{"formula": "Ba₃Au₂Zn₂As₄", "sg": "P3̄m1", "xc": "BLYP", "energy of formation [eV per atom]": -0.88}
{"formula": "Cu₃Ni", "sg": "R3̄m", "xc": "TM", "remark": "doubtful: it includes the strain energy of another functional's geometry", "energy of formation [eV per atom]": 0.06}
{"formula": "Hf2SnSe4Te2", "sg": "P3m1", "xc": "HSE06", "remark": "doubtful: it includes the strain energy of another functional's geometry", "energy of formation [eV per atom]": -0.97}
{"formula": "TiNbGa₂As₂", "sg": "P4mm", "xc": "r²SCAN", "energy of formation [eV per atom]": -0.52}
{"formula": "CaLaCoNi", "sg": "Amm2", "xc": "PET-OMat-S (machine-learned potential)", "energy of formation [eV per atom]": -0.09}
{"formula": "CuInSn", "sg": "P2₁/m", "xc": "vdW-DF3-opt2", "remark": "doubtful: it includes the strain energy of another functional's geometry", "energy of formation [eV per atom]": 0.02}
{"formula": "AuAs", "sg": "P2₁/m", "xc": "PBEsol", "energy of formation [eV per atom]": 0.11}
{"formula": "NbZr₅N₆", "sg": "P4/mmm", "xc": "r²SCAN", "energy of formation [eV per atom]": -1.81}